Calculated properties

Co3FeSe4S4 (C2/m, monoclinic) was studied in rVV10, where its volume per atom equals 17.5 A^3/atom. Within DFT-PBEsol, CdSiCl6 (R-3) (remark: doubtful) is found to have a reciprocal of the direction-averaged inverse hole effective mass of 1.702 mₑ. PtNiAl2 (Fm-3m) was studied in DFT (LDA), where its ΔEf equals -0.83 eV atom⁻¹. Within DFT-PBEsol, AgCuS (Cmcm) (-2% biaxial strain in the (001) plane) is found to have a strain energy per atom of 8.077 meV/atom and an avg. in-plane stress (+ = tension) of -3.694 GPa. Within DFT-r2SCAN, Au2AlInO4 (R-3m) is found to have a volume per atom of 12.9 A^3/atom. Within DFT (LDA), ScAg5As (P4/mmm) (+2% biaxial strain in the (001) plane, other dimensions held) is found to have an electronic density of states near the Fermi level (within about 0.2 eV) of 0.555 states/eV per atom, a strain energy per atom of 9.203 meV/atom and an avg. in-plane stress (+ = tension) of 3.872 GPa. YInS2 (R-3m) was studied in SCAN+rVV10, where its computed bandgap equals 1.27 eV. Within DFT-HSE06, K2TlNbO4 (I-42m, tetragonal) is found to have a ΔEf of -2.02 eV atom⁻¹. Within DFT-PBEsol, Fe3PtPdNi7 (Pmmm, orthorhombic) is found to have a volume per atom of 11.5 A^3/atom. Within SevenNet-0 (machine-learned potential), Fe2PtGa3 (P4/mmm, tetragonal) is found to have a Voigt–Reuss–Hill shear modulus of 33.87 GPa, an aggregate Young's modulus Y (VRH) of 92.37 GPa, a C11 of 123.6 GPa, a C12 of 95.77 GPa, a C13 of 103.3 GPa and a C33 of 193.4 GPa. AgCo3Al4 (P4/mmm, tetragonal) was studied in DFT-r2SCAN, where its volume per atom equals 12.5 A^3/atom. Fe6PtNi (P4/mmm, tetragonal) (ordered, space group P4/mmm, 33% unlike pairs) was studied in DFT-PBEsol, where its computed bandgap equals 0.00 eV. Within DFT (LDA), As2SbTe3 (P-3m1) is found to have a computed bandgap of 0.00 eV. Within r2SCAN+D3(BJ), Bi3InS6 (R3m) (at 1 GPa) is found to have a cell parameter a of 3.941 Å, a c lattice constant of 54.51 Å, a mass density of 6.349 g/cm3, a mean NN distance of 2.708 Å, a distance from indium to the closest atom in its first coordination shell of 2.547 Å and a d_max from In to its first coordination shell of 2.831 Å. Ba2MnN3 (P-1, triclinic) was studied in PET-OMat-S (machine-learned potential), where its lowest ω_opt(Γ) (< 0 if imaginary) equals 71.79 cm^-1. Within DFT-PBEsol, Rb2Cd2PBi (P4mm, tetragonal) is found to have a volume per atom of 30.8 A^3/atom. Within MS-PBEl, MnPtO3 (R-3, rhombohedral) is found to have a net spin moment of 0.00 μB/atom. Within DFT-PBEsol, Li2HgSiSTe3 (Cm, monoclinic) is found to have a lowest ω_opt(Γ) (< 0 if imaginary) of 32.88 cm^-1. InGa2Se4 (P-42m) (+2.4% biaxial strain in the (100) plane) was studied in DFT-HSE06, where its computed bandgap equals 0.00 eV. Within SOGGA11, Lu4P3Bi (Pm-3m, cubic) (remark: without LO-TO splitting) is found to have a highest phonon wavenumber at q = 0 (without LO–TO splitting) of 239 cm^-1. Zn2InSb2 (I4/mmm) was studied in PET-MAD-S 1.6 (machine-learned potential), where its volume per atom equals 25.0 A^3/atom. Within rVV10, Pb3GeSe4 (Pm) (P1 order) is found to have a volume per atom of 30.8 A^3/atom. C30H16N9 (P-1) was studied in r2SCAN+D3(BJ), where its largest on-site spin moment equals 0.088 μ_B. Fe4CoSn2 (R-3m) (at 12 GPa) was studied in PBEsol+SOC, where its net spin moment equals 1.40 μB/atom.